Simulation summary

crystal & expt. & functional & remark & result \\
\hline
GaAs(110) deposited on AlGaAs2(112) [zincblende (110)], coincidence cell 2 & the interface of GaAs with Ga0.5Al0.5As: valence band offset 210 meV (GaAs's edge is the higher, deduced from modulation-doped p-channel heterojunction) & DFT-HSE06 & not checked against measurements & valence band lineup (GaAs measured from AlGaAs2) 0.25 eV; conduction band lineup (GaAs measured from AlGaAs2) -0.18 eV \\
P63mc CdS(10-10) on R-3m CaGa2As2(11-20) & - & r²SCAN+rVV10 with HSE06 band edges & - & valence band lineup (CdS measured from CaGa2As2) -2.61 eV; conduction band lineup (CdS measured from CaGa2As2) -0.82 eV \\
P-4m2 AlInP2(001) [zincblende (100)] on F-43m CuBr(100), fit 2 & - & r²SCAN+rVV10 with dielectric-dependent hybrid r²SCAN band edges & this method missed its lab check & valence band lineup (AlInP2 measured from CuBr) 0.02 eV; conduction band lineup (AlInP2 measured from CuBr) -0.29 eV \\
Pnnm In4Te3(010) on Pnma YF3(010) & - & r²SCAN+rVV10 with HSE06 band edges & - & valence band lineup (In4Te3 measured from YF3) 6.33 eV; conduction band lineup (In4Te3 measured from YF3) -3.52 eV \\
MgMoN2(10-12) deposited on PbZrO3(001) & - & r²SCAN+rVV10 with HSE06 band edges & - & valence band lineup (MgMoN2 measured from PbZrO3) 2.39 eV; conduction band lineup (MgMoN2 measured from PbZrO3) 0.14 eV \\
rhombohedral MoS2(0001) deposited on tetragonal GeO2(110) & - & r²SCAN+rVV10 with HSE06 band edges & - & valence band lineup (MoS2 measured from GeO2) 3.42 eV; conduction band lineup (MoS2 measured from GeO2) 1.08 eV \\
P63/m Si3N4(0001) on Fm-3m Na2O(111) & - & r²SCAN+rVV10 with HSE06 band edges & - & valence band lineup (Si3N4 measured from Na2O) 1.14 eV; conduction band lineup (Si3N4 measured from Na2O) 3.34 eV \\
Pm-3m LaAlO3(110) on I-42d CuAlSe2(110) & - & r²SCAN+rVV10 with HSE06 band edges & - & valence band lineup (LaAlO3 measured from CuAlSe2) -3.11 eV; conduction band lineup (LaAlO3 measured from CuAlSe2) -0.55 eV \\
ZnGeAs2(110) deposited on MgSiAs2(110) & - & r²SCAN+rVV10 & not checked against measurements & valence band lineup (ZnGeAs2 measured from MgSiAs2) 0.65 eV; conduction band lineup (ZnGeAs2 measured from MgSiAs2) -0.20 eV \\
InGaP2(100) [zincblende (110)] deposited on CdSnP2(110) & - & r²SCAN+rVV10 with dielectric-dependent hybrid r²SCAN band edges & not checked against measurements & valence band lineup (InGaP2 measured from CdSnP2) -0.07 eV; conduction band lineup (InGaP2 measured from CdSnP2) 0.54 eV \\
CdSiAs2(110) deposited on AgGaSe2(110), coincidence cell 3 & - & r²SCAN+rVV10 with dielectric-dependent hybrid r²SCAN band edges & this method missed its lab check & valence band lineup (CdSiAs2 measured from AgGaSe2) 0.54 eV; conduction band lineup (CdSiAs2 measured from AgGaSe2) 0.48 eV \\
Cu3VS4(100) deposited on Rb2Se3(010) & - & r²SCAN+rVV10 with HSE06 band edges & - & valence band lineup (Cu3VS4 measured from Rb2Se3) -0.49 eV; conduction band lineup (Cu3VS4 measured from Rb2Se3) -0.03 eV \\
Zn2SnO4(010) [spinel (110)] deposited on cubic CdSe(110) & - & r²SCAN+rVV10 with HSE06 band edges & - & valence band lineup (Zn2SnO4 measured from CdSe) -1.15 eV; conduction band lineup (Zn2SnO4 measured from CdSe) 0.28 eV \\
ZnTe(100) deposited on Cu2CdGeTe4(001) & - & r²SCAN+rVV10 with HSE06 band edges & - & valence band lineup (ZnTe measured from Cu2CdGeTe4) 0.19 eV; conduction band lineup (ZnTe measured from Cu2CdGeTe4) 1.70 eV \\
monoclinic Ga2O3(100) deposited on InGaAs2(001) [zincblende (100)] & - & r²SCAN+rVV10 with HSE06 band edges & - & valence band lineup (Ga2O3 measured from InGaAs2) -3.60 eV; conduction band lineup (Ga2O3 measured from InGaAs2) 0.01 eV \\
F-43m ZnSe(110) on P-4m2 InGaAs2(112) [zincblende (110)] & - & r²SCAN+rVV10 & not checked against measurements & valence band lineup (ZnSe measured from InGaAs2) -0.81 eV; conduction band lineup (ZnSe measured from InGaAs2) 0.73 eV \\
ScAlN2(100) [wurtzite (11-20)] deposited on CdZnTe2(100) [zincblende (110)] & - & r²SCAN+rVV10 with HSE06 band edges & - & valence band lineup (ScAlN2 measured from CdZnTe2) -0.63 eV; conduction band lineup (ScAlN2 measured from CdZnTe2) 2.05 eV \\
triclinic HfZrO4(001) [baddeleyite (001)] deposited on MgTe2(100) & - & r²SCAN+rVV10 with HSE06 band edges & - & valence band lineup (HfZrO4 measured from MgTe2) -3.46 eV; conduction band lineup (HfZrO4 measured from MgTe2) 0.17 eV \\
F-43m CuI(100) on F-43m CdS(100), fit 2 & - & r²SCAN+rVV10 with HSE06 band edges & not checked against measurements & valence band lineup (CuI measured from CdS) 1.59 eV; conduction band lineup (CuI measured from CdS) 2.03 eV \\
c-BN(110) deposited on La2O2Te(103) & - & r²SCAN+rVV10 with HSE06 band edges & - & valence band lineup (BN measured from La2O2Te) -2.76 eV; conduction band lineup (BN measured from La2O2Te) 0.41 eV \\
ThOS(001) deposited on InGaSb2(001) [zincblende (100)] & - & r²SCAN+rVV10 with HSE06 band edges & - & valence band lineup (ThOS measured from InGaSb2) -2.13 eV; conduction band lineup (ThOS measured from InGaSb2) -0.40 eV \\
Ba4Sb2O(001) deposited on ZnO(10-10) & - & r²SCAN+rVV10 with HSE06 band edges & - & valence band lineup (Ba4Sb2O measured from ZnO) 2.26 eV; conduction band lineup (Ba4Sb2O measured from ZnO) 0.69 eV \\
MgSc2S4(110) deposited on Mg3Nb6O11(11-20) & - & r²SCAN+rVV10 with HSE06 band edges & - & valence band lineup (MgSc2S4 measured from Mg3Nb6O11) -2.20 eV; conduction band lineup (MgSc2S4 measured from Mg3Nb6O11) -0.78 eV \\
CuBr(110) deposited on AlP(110) & - & DFT-HSE06 & not checked against measurements & valence band lineup (CuBr measured from AlP) 0.14 eV; conduction band lineup (CuBr measured from AlP) 0.06 eV \\